Calculated properties

TaSmN2 (No. 62)
functional: r2SCAN meta-GGA
reflectance difference between polarizations at 633 nm: 14 points
average interband ε_2 from 800 to 2500 nm: 24.9
average C_abs/V of a small sphere in water (λ = 700–1350 nm): 5.35 μm² per μm³
average C_abs/V of a small sphere in water (λ = 400–700 nm): 20.8 μm² per μm³